TASK on r2SCAN geometries predicts that Zn2SnO4 (P4122) doped with Ge on 6.25% of the Sn sites (7.7×10²⁰ cm⁻³) (neutral dopants in a periodic supercell, undoped r2SCAN lattice parameters, without SOC) (remark: not checked against measurements) has a CB group velocity divided by that of the pristine host, corrected for supercell folding and taken at the level one electron per impurity atom would reach of 1, a retained spectral weight (unfolded conduction band, at the level for 1 electron/dopant) of 100 %, a projection of the conduction band onto Ge atoms at the Fermi energy for one electron per dopant atom of 1.2 % and a site-projected conduction-band weight (replaced atom, before doping, at the level reached with one electron per dopant) of 1.5 %.

LAK on r2SCAN+rVV10 geometries gives γ-InSe (R3m) with 3.12 at.% of the Se sublattice occupied by P (5.3×10^20 cm^-3) (bulk layered host, neutral dopants in periodic supercell geometry at the site neighboring 3 In (bottom half of the layer in z), lattice held at undoped r2SCAN+rVV10 values, site sym. 3m, w/o SOC) (remark: not checked against measurements; another form is close in energy, and other methods may prefer it) a carrier group velocity at the Fermi surface divided by that of the pristine host band, corrected for the array's zone folding of 0.98, a retained spectral weight (unfolded band, Fermi surface) of 71 %, a projection of the band onto P atoms at the Fermi surface of 15 % and a percentage contribution of the replaced atom to the undoped band at the Fermi level of 2.2 %.

HSE06 on r2SCAN geometries gives BP (F-43m) at a substitutional Be doping level of 6.7×10²⁰ cm⁻³ (B-site dopant fraction x = 1.56%) (neutral dopants in a periodic supercell, undoped r2SCAN lattice parameters, without SOC) (remark: not checked against measurements) a carrier group velocity at the Fermi surface divided by that of the pristine host band, corrected for the array's zone folding of 0.97, a retained spectral weight (unfolded band, Fermi surface) of 89 %, a projection of the band onto Be atoms at the Fermi surface of 2.6 % and a percentage contribution of the replaced atom to the undoped band at the Fermi level of 0.7 %.

LAK on r2SCAN geometries gives α-Ga2O3 (R-3c) with 1.04 at.% of the O sublattice occupied by Cl (6.5×10^20 cm^-3) (neutral dopants in a periodic supercell, undoped r2SCAN lattice parameters, without SOC) (remark: not checked against measurements) a carrier group velocity at the Fermi surface divided by that of the pristine host band, corrected for the array's zone folding of 1, a retained spectral weight (unfolded band, Fermi surface) of 99 %, a projection of the band onto Cl atoms at the Fermi surface of 0.5 % and a percentage contribution of the replaced atom to the undoped band at the Fermi level of 0.5 %.

r²SCAN predicts that tantalum-doped anatase TiO2 (I41/amd), 1.56% Ti-site substitution, 4.6×10²⁰ cm⁻³ (neutral dopants in a periodic supercell, undoped r2SCAN lattice parameters, without SOC) (remark: not checked against measurements) has a carrier group velocity at the Fermi surface divided by that of the pristine host band, corrected for the array's zone folding of 1, a retained spectral weight (unfolded band, Fermi surface) of 99 %, a projection of the band onto Ta atoms at the Fermi surface of 0.5 % and a percentage contribution of the replaced atom to the undoped band at the Fermi level of 1.5 %.

r²SCAN gives BAs (F-43m) with a substitutional magnesium concentration of 2.3×10²¹ cm⁻³ (6.25% of the boron sublattice) (neutral dopants in a periodic supercell, undoped r2SCAN lattice parameters, without SOC) (remark: not checked against measurements; the mass is rough, as the band is strongly mixed) a carrier group velocity at the Fermi surface divided by that of the pristine host band, corrected for the array's zone folding of 0.87.

r²SCAN gives anatase TiO2 (I41/amd) with Sn on 6.25% of the Ti sites (1.8×10²¹ cm⁻³) (periodic array of neutral dopants, at the undoped r2SCAN lattice, no spin-orbit coupling) (remark: not checked against measurements) a CB group velocity divided by that of the pristine host, corrected for supercell folding and taken at the level one electron per impurity atom would reach of 1.02, a retained spectral weight (unfolded conduction band, at the level for 1 electron/dopant) of 86 %, a projection of the conduction band onto Sn atoms at the Fermi energy for one electron per dopant atom of 0.0 % and a site-projected conduction-band weight (replaced atom, before doping, at the level reached with one electron per dopant) of 6.0 %.

TASK on r2SCAN geometries gives 3C-SiC (F-43m) with S on 3.12% of the C sites (1.5×10²¹ cm⁻³) (periodic array of neutral dopants, at the undoped r2SCAN lattice, no spin-orbit coupling) (remark: not checked against measurements; the mass is rough, as the band is strongly mixed) a carrier group velocity at the Fermi surface divided by that of the pristine host band, corrected for the array's zone folding of 1.

LAK on r2SCAN geometries predicts that hexagonal GaN (P63mc) with In substituting for 2.78% of the Ga atoms (1.2×10²¹ cm⁻³) (neutral dopants in a periodic supercell, undoped r2SCAN lattice parameters, without SOC) (remark: not checked against measurements) has a CB group velocity divided by that of the pristine host, corrected for supercell folding and taken at the level one electron per impurity atom would reach of 0.99, a retained spectral weight (unfolded conduction band, at the level for 1 electron/dopant) of 98 %, a projection of the conduction band onto In atoms at the Fermi energy for one electron per dopant atom of 3.3 % and a site-projected conduction-band weight (replaced atom, before doping, at the level reached with one electron per dopant) of 1.0 %.

TASK on r2SCAN geometries gives BP (F-43m) with a substitutional carbon concentration of 1.3×10²¹ cm⁻³ (3.12% of the boron sublattice) (neutral dopants in a periodic supercell, undoped r2SCAN lattice parameters, without SOC) (remark: not checked against measurements; the mass is rough, as the band is strongly mixed) a carrier group velocity at the Fermi surface divided by that of the pristine host band, corrected for the array's zone folding of 0.95.

TASK on r2SCAN geometries gives Te-doped β-Ga2O3 (C2/m, 4.17% of Ga sites substituted, 1.6×10²¹ cm⁻³) (neutral dopant in a periodic supercell, site coordinated by 6 O, undoped r2SCAN lattice parameters, C_s site symmetry, without SOC) (remark: not checked against measurements; another form is close in energy, and other methods may prefer it) a CB group velocity divided by that of the pristine host, corrected for supercell folding and taken at the level one electron per impurity atom would reach of 0.85, a retained spectral weight (unfolded conduction band, at the level for 1 electron/dopant) of 80 %, a projection of the conduction band onto Te atoms at the Fermi energy for one electron per dopant atom of 8.0 % and a site-projected conduction-band weight (replaced atom, before doping, at the level reached with one electron per dopant) of 2.1 %.

HSE06 on r2SCAN geometries gives BP (F-43m) with a substitutional sulfur concentration of 2.7×10²¹ cm⁻³ (6.25% of the phosphorus sublattice) (neutral dopants in a periodic supercell, undoped r2SCAN lattice parameters, without SOC) (remark: not checked against measurements) a carrier group velocity at the Fermi surface divided by that of the pristine host band, corrected for the array's zone folding of 0.99, a retained spectral weight (unfolded band, Fermi surface) of 92 %, a projection of the band onto S atoms at the Fermi surface of 7.0 % and a percentage contribution of the replaced atom to the undoped band at the Fermi level of 3.9 %.

r²SCAN gives AlSb (F-43m) at a substitutional Be doping level of 2.7×10²⁰ cm⁻³ (Al-site dopant fraction x = 1.56%) (periodic impurity array (q = 0), undoped r2SCAN+rVV10 latt. params., w/o SOC) (remark: not checked against measurements) a carrier group velocity at the Fermi surface divided by that of the pristine host band, corrected for the array's zone folding of 0.99, a retained spectral weight (unfolded band, Fermi surface) of 98 %, a projection of the band onto Be atoms at the Fermi surface of 0.5 % and a percentage contribution of the replaced atom to the undoped band at the Fermi level of 0.2 %.

HSE06 on r2SCAN geometries predicts that α-Ga2O3 (R-3c) with Si on 6.25% of the Ga sites (2.6×10²¹ cm⁻³) (periodic array of neutral dopants, at the undoped r2SCAN lattice, no spin-orbit coupling) (remark: not checked against measurements) has a carrier group velocity at the Fermi surface divided by that of the pristine host band, corrected for the array's zone folding of 1.02, a retained spectral weight (unfolded band, Fermi surface) of 97 %, a projection of the band onto Si atoms at the Fermi surface of 1.4 % and a percentage contribution of the replaced atom to the undoped band at the Fermi level of 3.2 %.

TASK on r2SCAN geometries predicts that the Ia-3 phase of In2O3 with antimony incorporated at 3.12% of its indium sites (9.5×10²⁰ dopants per cm³) (r2SCAN cell dimensions of the dopant-free crystal, periodic neutral dopants on 6-coordinate sites with O ligands, local point group -3, spin-orbit effects excluded) (remark: not checked against measurements; another form is close in energy, and other methods may prefer it) has a carrier group velocity at the Fermi surface divided by that of the pristine host band, corrected for the array's zone folding of 1, a retained spectral weight (unfolded band, Fermi surface) of 77 %, a projection of the band onto Sb atoms at the Fermi surface of 8.6 % and a percentage contribution of the replaced atom to the undoped band at the Fermi level of 1.7 %.

TASK on r2SCAN geometries gives InGaZnO4 (R3m) with La on 11.1% of the Zn sites (1.4×10²¹ cm⁻³) (crystal with Ga and Zn in separate layers, periodic array of neutral dopants, at the undoped r2SCAN lattice, no spin-orbit coupling) (remark: not checked against measurements) a carrier group velocity at the Fermi surface divided by that of the pristine host band, corrected for the array's zone folding of 0.99, a retained spectral weight (unfolded band, Fermi surface) of 95 %, a projection of the band onto La atoms at the Fermi surface of 1.1 % and a percentage contribution of the replaced atom to the undoped band at the Fermi level of 0.8 %.

LAK on r2SCAN+rVV10 geometries predicts that As-doped γ-InSe (space group R3m), 6.25% As on the Se sublattice, 1.1×10²¹ cm⁻³ (bulk layered host, neutral dopants in periodic supercell geometry at the site neighboring 3 In (bottom half of the layer in z), lattice held at undoped r2SCAN+rVV10 values, site sym. 3m, w/o SOC) (remark: not checked against measurements; another form is close in energy, and other methods may prefer it; the mass is rough, as the band is strongly mixed) has a carrier group velocity at the Fermi surface divided by that of the pristine host band, corrected for the array's zone folding of 0.95.

r²SCAN predicts that Fd-3m Si_(1−x)Be_x with x = 1.56% (7.7×10²⁰ substitutional Be atoms per cm³) (neutral dopants in a periodic supercell, undoped r2SCAN lattice parameters, without SOC) (remark: not checked against measurements) has a carrier group velocity at the Fermi surface divided by that of the pristine host band, corrected for the array's zone folding of 0.97, a retained spectral weight (unfolded band, Fermi surface) of 72 %, a projection of the band onto Be atoms at the Fermi surface of 7.8 % and a percentage contribution of the replaced atom to the undoped band at the Fermi level of 1.6 %.

TASK on r2SCAN geometries predicts that B-doped GaN (P63mc, 1.39% of Ga sites substituted, 6.1×10²⁰ cm⁻³) (neutral dopants in a periodic supercell, undoped r2SCAN lattice parameters, without SOC) (remark: not checked against measurements) has a CB group velocity divided by that of the pristine host, corrected for supercell folding and taken at the level one electron per impurity atom would reach of 0.99, a retained spectral weight (unfolded conduction band, at the level for 1 electron/dopant) of 99 %, a projection of the conduction band onto B atoms at the Fermi energy for one electron per dopant atom of 0.3 % and a site-projected conduction-band weight (replaced atom, before doping, at the level reached with one electron per dopant) of 0.5 %.

LAK on r2SCAN+rVV10 geometries predicts that Se-doped 2H-MoS2 (P63/mmc) with 1% of S sites substituted (3.7×10²⁰ cm⁻³) (layered crystal in bulk form, neutral dopant superlattice, r2SCAN+rVV10 cell parameters of the undoped host, SOC excluded) (remark: not checked against measurements) has a CB group velocity divided by that of the pristine host, corrected for supercell folding and taken at the level one electron per impurity atom would reach of 1.01, a retained spectral weight (unfolded conduction band, at the level for 1 electron/dopant) of 100 %, a projection of the conduction band onto Se atoms at the Fermi energy for one electron per dopant atom of 0.4 % and a site-projected conduction-band weight (replaced atom, before doping, at the level reached with one electron per dopant) of 0.3 %.

r²SCAN predicts that rutile GeO2 (P42/mnm) with H on 2.08% of the O sites (1.5×10²¹ cm⁻³) (periodic array of neutral dopants, at the undoped r2SCAN lattice, no spin-orbit coupling) (remark: not checked against measurements; the mass is rough, as the band is strongly mixed) has a carrier group velocity at the Fermi surface divided by that of the pristine host band, corrected for the array's zone folding of 0.63.

TASK on r2SCAN geometries predicts that P-4m2 InAlP2 doped with 1.4×10²¹ cm⁻³ Cd (12.5% of the Al sites) (neutral dopants arranged periodically in an ordered alloy, fixed undoped r2SCAN cell, without spin-orbit interaction) (remark: not checked against measurements; the band is ill-defined at some k-points; the mass is rough, as the band is strongly mixed) has a carrier group velocity at the Fermi surface divided by that of the pristine host band, corrected for the array's zone folding of 1.02.

TASK on r2SCAN+rVV10 geometries predicts that γ-InSe (R3m) with 2 at.% of the In sublattice occupied by Si (3.4×10^20 cm^-3) (bulk vdW solid, neutral dopant array, site coordinated by 3 Se plus 1 In in the lower half of the layer (z), undoped-host lattice parameters from r2SCAN+rVV10, site point group 3m, SOC off) (remark: not checked against measurements; another form is close in energy, and other methods may prefer it) has a carrier group velocity at the Fermi surface divided by that of the pristine host band, corrected for the array's zone folding of 0.94, a retained spectral weight (unfolded band, Fermi surface) of 87 %, a projection of the band onto Si atoms at the Fermi surface of 3.7 % and a percentage contribution of the replaced atom to the undoped band at the Fermi level of 1.4 %.

TASK on r2SCAN geometries predicts that GaAs (F-43m) at a substitutional Ca doping level of 6.9×10²⁰ cm⁻³ (Ga-site dopant fraction x = 3.12%) (neutral dopants in a periodic supercell, undoped r2SCAN lattice parameters, without SOC) (remark: not checked against measurements; the mass is rough, as the band is strongly mixed) has a carrier group velocity at the Fermi surface divided by that of the pristine host band, corrected for the array's zone folding of 0.73.

HSE06 on r2SCAN geometries predicts that wurtzite-phase CdS (P6_3mc) with an In concentration of 5.5×10²⁰ cm⁻³ (2.78% of the Cd sites) (periodic impurity array (q = 0), undoped r2SCAN+rVV10 latt. params., w/o SOC) (remark: not checked against measurements) has a carrier group velocity at the Fermi surface divided by that of the pristine host band, corrected for the array's zone folding of 0.98, a retained spectral weight (unfolded band, Fermi surface) of 86 %, a projection of the band onto In atoms at the Fermi surface of 10 % and a percentage contribution of the replaced atom to the undoped band at the Fermi level of 1.3 %.

HSE06 on r2SCAN geometries gives InP (F-43m) with Sb on 6.25% of the P sites (1.2×10²¹ cm⁻³) (periodic array of neutral dopants, at the undoped r2SCAN+rVV10 lattice, no spin-orbit coupling) (remark: not checked against measurements) a CB group velocity divided by that of the pristine host, corrected for supercell folding and taken at the level one electron per impurity atom would reach of 1.01, a retained spectral weight (unfolded conduction band, at the level for 1 electron/dopant) of 90 %, a projection of the conduction band onto Sb atoms at the Fermi energy for one electron per dopant atom of 1.6 % and a site-projected conduction-band weight (replaced atom, before doping, at the level reached with one electron per dopant) of 2.7 %.

LAK on r2SCAN geometries predicts that P-4m2 GaAlAs2 doped with 1.4×10²¹ cm⁻³ Be (12.5% of the Al sites) (neutral dopants arranged periodically in an ordered alloy, fixed undoped r2SCAN cell, without spin-orbit interaction) (remark: not checked against measurements) has a carrier group velocity at the Fermi surface divided by that of the pristine host band, corrected for the array's zone folding of 1.01, a retained spectral weight (unfolded band, Fermi surface) of 95 %, a projection of the band onto Be atoms at the Fermi surface of 2.0 % and a percentage contribution of the replaced atom to the undoped band at the Fermi level of 1.1 %.

TASK on r2SCAN geometries predicts that diamond (space group Fd-3m) doped with 0.781 at.% substitutional boron on carbon sites (1.4×10²¹ atoms/cm³) (neutral dopants in a periodic supercell, undoped r2SCAN lattice parameters, without SOC) (remark: not checked against measurements) has a carrier group velocity at the Fermi surface divided by that of the pristine host band, corrected for the array's zone folding of 0.97, a retained spectral weight (unfolded band, Fermi surface) of 92 %, a projection of the band onto B atoms at the Fermi surface of 3.3 % and a percentage contribution of the replaced atom to the undoped band at the Fermi level of 0.8 %.

LAK on r2SCAN geometries gives InGaZnO4 (space group R3m) with 4% Ta substitution on the In sublattice (4.9×10²⁰ cm⁻³) (Ga and Zn ordered into separate layers, periodic impurities in the neutral charge state, lattice vectors from r2SCAN before doping, SOC off) (remark: not checked against measurements) a carrier group velocity at the Fermi surface divided by that of the pristine host band, corrected for the array's zone folding of 0.80, a retained spectral weight (unfolded band, Fermi surface) of 82 %, a projection of the band onto Ta atoms at the Fermi surface of 11 % and a percentage contribution of the replaced atom to the undoped band at the Fermi level of 1.2 %.

LAK on r2SCAN geometries gives H-doped ZnO (P63mc, 1.39% of O sites substituted, 5.9×10²⁰ cm⁻³) (neutral dopants in a periodic supercell, undoped r2SCAN lattice parameters, without SOC) (remark: not checked against measurements) a carrier group velocity at the Fermi surface divided by that of the pristine host band, corrected for the array's zone folding of 0.93, a retained spectral weight (unfolded band, Fermi surface) of 93 %, a projection of the band onto H atoms at the Fermi surface of 0.5 % and a percentage contribution of the replaced atom to the undoped band at the Fermi level of 0.7 %.

HSE06 on r2SCAN geometries predicts that Zn2SnO4 (P4122) with Zr on 12.5% of the Zn sites (3.1×10²¹ cm⁻³) (periodic array of neutral dopants, site beside 4 O, at the undoped r2SCAN lattice, site symmetry 1, no spin-orbit coupling) (remark: not checked against measurements; the host is distorted throughout the cell; another form is close in energy, and other methods may prefer it) has a CB group velocity divided by that of the pristine host, corrected for supercell folding and taken at the level one electron per impurity atom would reach of 0.97, a retained spectral weight (unfolded conduction band, at the level for 1 electron/dopant) of 54 %, a projection of the conduction band onto Zr atoms at the Fermi energy for one electron per dopant atom of 13 % and a site-projected conduction-band weight (replaced atom, before doping, at the level reached with one electron per dopant) of 3.3 %.

r²SCAN predicts that GaAs (F-43m) at a substitutional Sb doping level of 3.4×10²⁰ cm⁻³ (As-site dopant fraction x = 1.56%) (neutral dopants in a periodic supercell, undoped r2SCAN lattice parameters, without SOC) (remark: not checked against measurements) has a CB group velocity divided by that of the pristine host, corrected for supercell folding and taken at the level one electron per impurity atom would reach of 1, a retained spectral weight (unfolded conduction band, at the level for 1 electron/dopant) of 99 %, a projection of the conduction band onto Sb atoms at the Fermi energy for one electron per dopant atom of 0.4 % and a site-projected conduction-band weight (replaced atom, before doping, at the level reached with one electron per dopant) of 0.6 %.